We ran HSE on a neutral Sn-on-Au antisite defect (Sn_Au) in AuSnSb (space group No. 156) (27 atoms per supercell, pure elements as reference) (remark: doubtful: it includes the strain energy of another functional's geometry) and found that its formation energy is 0.47 eV.

We ran r²SCAN+rVV10 on a neutral Sc vacancy (site 3 of 3) in Sc2GeO5 (space group C2/c) (48-atom cell, from the pure elements) and found that its formation energy is 15.76 eV.

We ran BLYP on neutral interstitial N (N_i) in Y3Sc3IrTe2 (space group No. 157) (27 atoms per supercell, pure elements as reference) (remark: doubtful: it includes the strain energy of another functional's geometry) and found that its formation energy is -2.82 eV.

We ran HSE on a neutral vacancy on the Au sublattice (V_Au) in Mg4AuCu (space group No. 97) (48 atoms per supercell, pure elements as reference) (remark: doubtful: it includes the strain energy of another functional's geometry) and found that its formation energy is 2.02 eV.

When a neutral Sr vacancy in SrAsH (space group P21/m) (48-atom cell, from the pure elements) is calculated with mBEEF (remark: doubtful: it includes the strain energy of another functional's geometry), the formation energy is 5.06 eV.

When neutral interstitial O (O_i) in Nb10Mo (space group No. 12) (33-atom cell, Nb-rich growth conditions) is calculated with GGA-PBEsol, the formation energy is -3.64 eV.

We ran r²SCAN on a neutral vacancy on the Al sublattice (V_Al) (site 2 of 2) in ordered Ga0.25Al0.75Sb (space group No. 121) (32 atoms per supercell, pure elements as reference) (remark: doubtful) and found that its formation energy is 2.67 eV.

We ran PET-MAD-S 1.6 (machine-learned potential) on a neutral vacancy on the Ag sublattice (V_Ag) (site 2 of 3) in Ag5Al (space group No. 123) (24-atom cell, Ag-rich growth conditions) and found that its formation energy is 0.68 eV.

We ran SevenNet-l3i5 (machine-learned potential) on a neutral vacancy on the In sublattice (V_In) (site 2 of 3) in In3Ga4P6As (space group No. 8) (28 atoms per supercell, pure elements as reference) and found that its formation energy is 2.90 eV.

When a neutral Cu-on-Ni antisite defect (Cu_Ni) in TiNi2Cu (space group No. 123) (32 atoms per supercell, pure elements as reference) is calculated with r²SCAN, the formation energy is 0.60 eV.

When a neutral vacancy on the O sublattice (V_O) in LuScB2O6 (space group No. 148) (40 atoms per supercell, pure elements as reference) is calculated with r²SCAN+D3(BJ) (remark: doubtful: it includes the strain energy of another functional's geometry), the formation energy is 7.00 eV.

When a neutral Ti-on-Ni antisite (site 1 of 4) in Ti3MoNi4Si4 (space group Pm) (24-atom cell, from the pure elements) is calculated with BLYP (remark: doubtful: it includes the strain energy of another functional's geometry), the formation energy is 1.89 eV.